DFT results

[GGA-PBEsol] O vacancy in amorphous HfO2 stack with Ru(0001) electrodes, 2.2 Å from the electrode's outer plane at interface 1, at a site bonded to 3 Hf + 1 Ru, 10.5×10¹³ per cm² (remark: one site in one model; includes a wider rearrangement of the stack; not checked against measurements): formation energy at the electrode's Fermi level (against O2 molecules) = 3.88 eV, scavenging energy to move this site's O into the electrode (negative if favourable) (between the electrode's inner atoms) = 4.67 eV, energy to move this site's O to the nearer interface (negative if favourable) = 0.26 eV